DFT results

gaseous InMe2(OSiH3)⁺, doublet, cation of: dimethyl(siloxo)indium by ωB97X-D3(BJ) → shortest central atom–ligand distance d(In–C) 2.087 Å, longest centre–ligand distance r<sub>max</sub>(In–C) 2.487 Å, indium–oxygen distance 1.894 Å, θ_C-In-C 104 degrees, C-In-O bond angle (min.) 98 degrees, maximum bond angle θ(C-In-O) 158 degrees
the reaction CH2C(C)C(CH2)CH2* → CH2C(C)C(CH)CH2* + H* on Ru(10-15) by rev-vdW-DF2 (remark: not checked against measurements) → ΔE of reaction with adsorbates at infinite separation -0.22 eV
Rh(cyclo[CCH2CH2CHCHCH2CH2CH])(EtCp) adsorbed on Rh(211) by r2SCAN+rVV10//rev-vdW-DF2 (remark: the same calculation in rev-vdW-DF2 missed its lab check; the slab's lower magnetic state isn't used) → formation energy relative to Rh(s), CH<sub>4</sub>(g) and H<sub>2</sub>(g) 13.28 eV
4H-SiC (space group P6<sub>3</sub>mc), F<sub>C</sub>, 4H polytype, charge +2, spin 1/2, on the quasi-cubic site of C, about Cs symmetry, nucleus: Si with 4 C at 1.87 to 1.91 Å, 2.88 Å from the atom with the most spin, mean of 2 alike by HSE (remark: this charge is never the stable one; rough, as it's sensitive to the k-mesh; the isotropic part lacks core polarization) → weakest principal silicon-29 hyperfine coupling -27.6 MHz, intermediate-magnitude principal value of the ²⁹Si hyperfine tensor -28.5 MHz, silicon-29 hyperfine interaction along the principal axis of strongest coupling -31.9 MHz
dimer-reconstructed Si(100)-(2×1) surface with each dimer atom capped by one H, etch step (*Si)2(*SiH)SiF + HF(g) + H2O(g) → (*Si)(*SiH)SiF2 + *SiH + H2O(g) (HF breaking the Si-Si back bond, with H2O as the proton's relay), 1.18 nm² cell by rev-vdW-DF2//r2SCAN+rVV10 (remark: r2SCAN+rVV10 missed its lab check on barriers; a higher saddle may lie on the way; the saddle covers only a later part of the step; the saddle covers only part of the step) → reverse activation energy from the adsorbed products 1.47 eV
a-InGaZnO<sub>4</sub> (cooling rate 270 K/ps), Ga atom (with a share of the trapped electrons; neighbours O at 1.90, 1.95 and 1.97 Å; nearest metal In at 2.76 Å; 1.08 Å from the defect) at an O vacancy (charge 0; the missing O was bonded to 2 In and 1 Ga; nearest metals Ga at 1.1 Å, In at 2.0 Å, In at 3.0 Å, Zn at 3.2 Å and In at 3.6 Å) by LAK ΔSCF on r2SCAN geometries (remark: not checked against measurements; a learned potential made the glass; includes a lasting rearrangement of the glass) → ΔE<sub>B</sub>(Ga 2p) with respect to the pristine-film Ga average -0.61 eV
Zr<sub>2</sub>NiAs<sub>2</sub> (space group P6<sub>3</sub>/mmc), r2SCAN structure by GGA-PBEsol → product of bulk resistivity and electron mean free path for current along a, with constant mean free path 47.1 ×10⁻¹⁶ Ω m², ρ₀λ product along c (constant mean free path approximation) 42.8 ×10⁻¹⁶ Ω m², resistivity times electron mean free path (same λ for all states, from the directional mean of the conductivity) 45.6 ×10⁻¹⁶ Ω m²
reaction AlH2(dmap)* → AlH2* + dmap* on Al/Ni-terminated NiAl(110), dmap: 1-dimethylamino-2-propoxide by harmonic transition-state theory on rev-vdW-DF2 (remark: this method missed its lab check on barriers; only an estimate, as no saddle converged) → log10(k<sub>1</sub>/s⁻¹), forward step, T = 200 °C -3.2, log10(k<sub>1</sub>/s⁻¹), forward step, T = 300 °C -0.4, log10(k<sub>1</sub>/s⁻¹), forward step, T = 400 °C 1.7, log10 of the backward rate constant in site⁻¹ s⁻¹ at 300 °C and unit coverages 6.0, log10 of the fraction of gas-phase collisions with the surface that lead to reaction at 300 °C -0.2
methylated amorphous SiO<sub>2</sub> with 2.8 Si-CH<sub>3</sub>/nm² and 1.4 OH/nm² (model of SiOCH), (1-ethyl-1,4-cyclohexadiene)(ethylbenzene)ruthenium adsorbed on a full inhibitor layer of acetic acid (bound by AcOH + OH* → C2H3O2* + H2O; 0.7 per nm²), 1.45 nm² cell, gas at 10 Pa by transition-state theory on ωB97M-V//r2SCAN+rVV10 (remark: not checked against measurements; crowded by its periodic images; one patch of a glass that a learned potential made; the slab may have a lower form; with estimated vibrations) → log10 of the fractional coverage of physisorbed or chemisorbed intact molecules in equilibrium with the gas at 250 °C, not counting reactions -7.4
pristine C54 TiSi<sub>2</sub>(001), C atom (bonded to 3 H and C, and to Ti of the surface; one of 2 alike) of intact adsorbed GaEt3, coverage 0.64 per nm² by RPBE ΔSCF on r2SCAN+rVV10 geometries (remark: not checked against measurements; the thin slab distorts; the surface is metastable, as it has a lower form; at best metastable, as a reacted form is lower) → ΔBE (C 1s, adsorbate-free surface WF added) vs. C bonded to 3 H and C in TEGa gas -1.65 eV
gas-phase reaction TiF4(OH2) → TiF4 + H2O by ωB97M(2)//PBE0-D3(BJ) (remark: not checked against measurements) → bond dissociation enthalpy, ΔH_298 46.9 kJ/mol
pre-reaction adduct of WCl<sub>5</sub> with the CH<sub>2</sub>SiH<sub>2</sub>CH<sub>2</sub>SiH<sub>2</sub> ring en route to W(CH<sub>2</sub>SiH<sub>2</sub>CH<sub>2</sub>SiH<sub>2</sub>Cl)Cl<sub>4</sub> in the gas phase, doublet; second reactant: a molecular model of a carbosilane ring of two Si; surface modeled: a low-k organosilicate by ωB97X-D3(BJ) → Si–Cl distance (bond formed in the reaction) 3.42 Å, MBO of the Si–Cl bond that forms in the reaction 0.02
reaction 2 Ni(CH2CHCH2)2(g) + 6 Al(CH3)2Cl(g) → Ni2Al3(s) + 3 Al(CH3)Cl2(g) + 21/2 C2H2(g) + 13 H2(g) by CCSD(T) with measured sublimation enthalpies and rev-vdW-DF2's formation energy of the solid → enthalpy change of the reaction at 298 K 20.66 eV
ZrF<sub>2</sub>(NH<sub>2</sub>) → ZrF(NH<sub>2</sub>) + F (gas phase) by CCSD(T)//ωB97X-D3(BJ) (remark: not checked against measurements; a ground state's spin is unsure) → bond dissociation energy at 0 K 7.08 eV
gas-phase reaction MoF5 + SiH4 → MoHF4 + SiH3F by CCSD(T)//PBE0-D3(BJ) (remark: not checked against measurements) → 298 K reaction enthalpy -42.3 kJ/mol
amorphous Si<sub>3</sub>N<sub>4</sub> with surface densities of 4.3 NH<sub>2</sub> and 4.3 NH per nm², reaction [C5H7O2]* + Ru(chd)(CO)3 → [C5H7O2]Ru(chd)(CO)2* + CO (Ru(chd)(CO)3 = tricarbonyl(1,3-cyclohexadiene)ruthenium) at a full inhibitor layer of acetylacetone (enol) (bound by Hacac + NH2* → C5H7O2* + NH3; 3.4 per nm²), less one molecule per cell,, 1.16 nm² cell by optB88-vdW//r2SCAN+rVV10 (remark: not checked against measurements; its edge-sharing tetrahedra may be unusually reactive; one patch of a glass that a learned potential made; the slab has a lower form) → E(adsorbed products) − E(separated reactants) 0.60 eV
Si-N bond scission by aqueous H<sub>3</sub>PO<sub>4</sub> in Si(NH<sub>2</sub>)<sub>3</sub>-NH<sub>2</sub> (a model cluster for Si3N4), 3 further explicit waters, etchant at 1 mol/L, associative path by ωB97M-V/C-PCM//B3LYP-D4 (remark: this method missed its lab check) → G<sub>rel</sub> of the reactant complex (RC) at 25 °C, with the infinitely separated reactants set to zero -1.5 kJ/mol, Gibbs free energy of the first transition state (Si-O bond formation and H transfer) relative to the separated reactants at 25 °C 14.3 kJ/mol, free-energy difference at 25 °C (first intermediate, an adduct, minus separated reactants) -74.6 kJ/mol, relative Gibbs energy of the adduct INT2 (25 °C, separated reactants as zero) -73.8 kJ/mol, Gibbs free energy of TS2 (2 H transfers) relative to the separated reactants at 25 °C -30.3 kJ/mol, free energy of adduct intermediate IM3 with respect to the isolated reactants at 25 °C -41.8 kJ/mol
gas-phase dissociation BHMeCl⁻ → BMeCl + H⁻ by ωB97M-V//ωB97X-D3(BJ) (remark: not checked against measurements; the ion is at best metastable) → 0 K dissociation energy 3.41 eV
Ta (space group Im-3m), freestanding 0.7-nm-thick (110)-oriented thin film, 3 atomic layers, 300 K, current along [001] by RPBE on rescaled r2SCAN geometries (remark: not checked against measurements) → ballistic conductance per unit width at E − E<sub>F</sub> = -0.2 eV 15.2 G₀/nm, ballistic conductance per unit width at E − E<sub>F</sub> = -0.1 eV 15.8 G₀/nm, ballistic conductance per unit width at E − E<sub>F</sub> = +0.1 eV 16.5 G₀/nm, ballistic conductance per unit width at E − E<sub>F</sub> = +0.2 eV 15.1 G₀/nm
H transfer to the surface, AlH<sub>2</sub>(N(CH<sub>3</sub>)<sub>3</sub>)* → AlH(N(CH<sub>3</sub>)<sub>3</sub>)* + H*, on Al-terminated RuAl(100) by r2SCAN+rVV10//rev-vdW-DF2 (remark: this method puts whole depositions too far uphill) → ΔE of reaction with adsorbates at infinite separation 0.97 eV
HfZrO<sub>4</sub> (space group Pc), (W<sub>Hf</sub>–V<sub>Zr</sub>) defect complex, an ordered alloy, in its lowest form at each charge by r²SCAN (remark: its two charges lie on unlike sites or axes; not checked against measurements) → transition level (3−/4−) above E<sub>v</sub> 3.76 eV, d(E<sub>T</sub> − E<sub>V</sub>)/dp, -3/-4 level 15 meV/GPa, d[E<sub>C</sub> − ε(-3/-4)]/dP -2 meV/GPa
aqueous cleavage of the Sn-O bond of Sn(OH)3-OZn(OH)(H2O)2 (a cluster model of an oxide of In, Ga, Zn or Sn, such as IGZO or ITO) by OH⁻, 3 further explicit waters, etchant at 1 mol/L, hydrolysis by B3LYP-D4/C-PCM (remark: this method missed its lab check; the metal has fewer neighbors than in many solids, so may react far more easily than its film; the metal may hold too few waters; ωB97M-V's barriers on metals are below measured ones; forms with a further bridge, which can be much lower, were left out) → free-energy increase ΔG at 25 °C between the two states identified by ωB97M-V as setting the barrier 49.7 kJ/mol
Cu solute at the Σ9 (114)[1-10] STGB in bcc Mo, 1.19 solute atoms per nm² by RPBE (remark: the same calculation in r2SCAN missed its lab check) → most negative segregation energy among the sites, from the most stable site in bulk Mo (negative = attractive) -0.87 eV
gas-phase dissociative electron attachment e⁻ + BCl(OtBu) → B(OtBu) + Cl⁻ by CCSD(T)//ωB97X-D3(BJ) (remark: not checked against measurements) → thermodynamic threshold (T = 0 K) -0.52 eV
polar orthorhombic (Pca21) ZrO2 with Gd on 6.25% of the cation sites, Si on 3.12% of the cation sites and compensating vacancies on 1.56% of the O sites, stress-free, one quasi-random Zr29Gd2SiO63 cell, single domain, axis 1 the long one and 3 along the polarization as counted from fluorite by r2SCAN+rVV10 → clamped-ion elastic stiffness constant c33 425 GPa
gaseous ZrMe2, name: dimethylzirconium by ωB97X-D3(BJ) (remark: a ground state's spin is unsure) → Hirshfeld atomic charge of Zr 0.47 e, Hirshfeld charge on each CH3 ligand -0.23 e, Zr Hirshfeld spin population 1.91, Hirshfeld spin population on each methyl ligand 0.05
an interstitial O2 molecule in amorphous In-Ga-Zn oxide (In:Ga:Zn = 1:2:1), at a site beside a void where it rests at charge 0 as a triplet O2 molecule, with O bonded to no metal, and O bonded to no metal, Fermi level at the conduction band minimum, against O2 gas by HSE (remark: a learned potential made the glass; not checked against measurements, and a related check on crystals missed; without dispersion; one site in one model) → formation energy at charge 0 1.04 eV, formation energy at charge -1 0.26 eV, formation energy at charge -2 -0.14 eV
hydroxylated monoclinic HfO<sub>2</sub> (-111) facet with 2.3 terminal OH and 2.3 μ-OH groups per nm², C atom (in C13H17HfO; bonded to 3 H and C; one of 2 alike) of the adsorbed product of the step O-H* + Hf(MeCp)2Me(OMe) → O-Hf(MeCp)2(OMe)* + CH4, coverage 0.76 per nm² by PBEsol ΔSCF on r2SCAN+rVV10 geometries (remark: its lab check passed, but had no case like this; the product may have lower forms) → E<sub>B</sub>(C 1s) (adsorbate-free surface E<sub>vac</sub> = 0, calibrated to one experimental line) 290.19 eV
OsAl (space group Pm-3m), F<sub>i</sub>, most stable site, F next to 2 Al and 2 Os, F taken from HF with release of H2 by r²SCAN (remark: not checked against measurements) → E<sub>sol</sub> (no ZPE) 3.97 eV, solution energy E<sub>sol</sub> including zero-point energy 3.92 eV
amorphous In-Ga-Zn oxide (In:Ga:Zn = 5:1:6), O atom (bonded to 4 Zn; 3.41 Å from the defect) at an O vacancy (charge 0; the missing O was bonded to 2 In and 2 Zn; nearest metals Zn at 2.1 Å, In at 2.3 Å, Zn at 2.3 Å, In at 2.5 Å and Zn at 2.9 Å) by LAK on r2SCAN geometries (remark: such values missed their lab check; a learned potential made the glass; it may ionize in a larger cell) → ¹⁷O quadrupole coupling constant (C_Q) 1.65 MHz
Cu (111), bare, butyl(dimethylamino)dimethylsilane adsorbed, 1.48 nm² cell by transition-state theory on r2SCAN+rVV10 → Arrhenius desorption activation energy of the intact molecule at 250 °C 1.26 eV, log10 of the frequency factor for molecular desorption in s⁻¹ at 250 °C 19.3, log10 of the rate coefficient for molecular desorption in s⁻¹ at 150 °C 4.3, log10 of the rate coefficient for molecular desorption in s⁻¹ at 250 °C 7.2, log10 of the rate coefficient for molecular desorption in s⁻¹ at 350 °C 9.1, log10 of the rate coefficient for molecular desorption in s⁻¹ at 450 °C 10.5
W (110), bare, full inhibitor layer of CF3COOH (bound by CF3COOH → C2OF3* + O* + ½ H2), 1.48 nm² cell, 3.4 molecules per nm² by r2SCAN+rVV10 (remark: the first product reacted further) → mean oxygen-tungsten bond length to the surface 2.10 Å, mean carbon-tungsten bond length to the surface 2.27 Å, mean Bader charge summed over the atoms of a molecule's largest adsorbed fragment -1.36 e, change in the surface-normal dipole moment per cell compared with the uninhibited surface, positive if its positive end is on the vacuum side -0.84 e Å